Computed values

Task: estimate the HSE06 result for Be_{Ga}–Li_{i} in GaN.
Answer: pairing energy (Be_{Ga}⁻ + Li_{i}⁺ -> (Be_{Ga}-Li_{i})⁰, energy cost of separating the pair) 0.87 eV

Q: What does HSE06 give for Ge_{Zr}–O_{i} in monoclinic ZrO2 in P21/c?
A: The pairing energy (Fermi level at the host's own trapped hole's level, energy cost of separating the pair) is 0.14 eV, the pairing energy (EF = Ev + Eg/2, energy cost of separating the pair) is 0.39 eV, the pairing energy (n-type limit, EF = Ec, energy cost of separating the pair) is -0.18 eV and the pairing energy (neutral pair from neutral constituents, energy cost of separating the pair) is 0.48 eV.

Task: estimate the HSE06 result for O_{C}–S_{C} in C in Fd-3m (remark: O_C–S_C(0) has rearranged away from the named sites).
Answer: pairing energy (O_{C}⁰ + S_{C}⁰ -> (O_{C}-S_{C})⁰, energy cost of separating the pair) 5.90 eV

Q: What does r²SCAN give for C_{Si}–Na_{i} in α-quartz SiO2 (remark: C_Si–Na_i can rearrange into a lower defect)?
A: The pairing energy (C_{Si}⁺ + Na_{i}⁺ -> (C_{Si}-Na_{i})²⁺, energy cost of separating the pair) is -0.41 eV, the pairing energy (C_{Si}⁰ + Na_{i}⁺ -> (C_{Si}-Na_{i})⁺, energy cost of separating the pair) is 0.28 eV and the pairing energy (C_{Si}⁰ + Na_{i}⁰ -> (C_{Si}-Na_{i})⁰, energy cost of separating the pair) is 1.99 eV.

Task: estimate the PBE0 result for C on O's site next to Cl on O's site in beta-Ga2O3 in C2/m.
Answer: pairing energy (C_{O}⁰ + Cl_{O}⁺ -> (C_{O}-Cl_{O})⁺, energy cost of separating the pair) 0.18 eV and pairing energy (C_{O}²⁻ + Cl_{O}⁺ -> (C_{O}-Cl_{O})⁻, energy cost of separating the pair) 1.39 eV

Q: What does HSE06 give for F_{O}–N_{O} in Si2N2O in Cmc21 (remark: the host may rearrange around F_O(0))?
A: The pairing energy (neutral pair from neutral constituents, energy cost of separating the pair) is 3.07 eV.

Q: What does PBE0 give for Y_{Hf}–Zr_{Hf} in monoclinic HfO2 in P21/c?
A: The pairing energy (Y_{Hf}⁰ + Zr_{Hf}⁰ -> (Y_{Hf}-Zr_{Hf})⁰, energy cost of separating the pair) is 0.01 eV and the pairing energy (Y_{Hf}⁻ + Zr_{Hf}⁰ -> (Y_{Hf}-Zr_{Hf})⁻, energy cost of separating the pair) is 0.02 eV.

Task: estimate the HSE06 result for F_{O}–Sn_{In} in InGaZnO4 in P2/m (atomically ordered alloy).
Answer: pairing energy (p-type limit, EF = Ev, energy cost of separating the pair) -0.55 eV, pairing energy (EF = Ev + Eg/2, energy cost of separating the pair) -0.55 eV, pairing energy (n-type limit, EF = Ec, energy cost of separating the pair) -0.55 eV and pairing energy (neutral pair from neutral constituents, energy cost of separating the pair) -0.55 eV

Q: What does HSE06 give for C_{Si}–P_{Si} in 4H-SiC?
A: The pairing energy (C_{Si}⁰ + P_{Si}⁺ -> (C_{Si}-P_{Si})⁺, energy cost of separating the pair) is -0.01 eV and the pairing energy (C_{Si}⁰ + P_{Si}⁺ + 2 e⁻ -> (C_{Si}-P_{Si})⁻, energy cost of separating the pair) is 0.33 eV.

Task: estimate the HSE06 result for Ga_{Al}–H_{i} in theta-Al2O3.
Answer: pairing energy (p-type limit, EF = Ev, energy cost of separating the pair) 0.05 eV, pairing energy (EF = Ev + Eg/2, energy cost of separating the pair) 0.05 eV, pairing energy (n-type limit, EF = Ec, energy cost of separating the pair) 0.07 eV and pairing energy (neutral pair from neutral constituents, energy cost of separating the pair) 0.01 eV

Q: What does HSE06 give for Sn_{Ge}–V_{Ge} in zinc blende Si0.5Ge0.5 (atomically ordered alloy) (remark: Sn_Ge–v_Ge(-2) can rearrange into a lower defect; Sn_Ge(0) can rearrange into a lower defect; v_Ge(-2) can rearrange into a lower defect)?
A: The pairing energy (Sn_{Ge}⁰ + V_{Ge}²⁻ -> (Sn_{Ge}-V_{Ge})²⁻, energy cost of separating the pair) is 0.27 eV.

Task: estimate the HSE06 result for B_{Si}–B_{Si} in β-Si3N4 in P63/m (remark: the host may rearrange around B_Si–B_Si(+1)).
Answer: pairing energy (B_{Si}⁰ + B_{Si}⁰ + h⁺ -> (B_{Si}-B_{Si})⁺, energy cost of separating the pair) 1.68 eV